Zr3B4C (space group P6_3/mmc, #194) by r2SCAN meta-GGA -> magnetic moment 0.00 μB per atom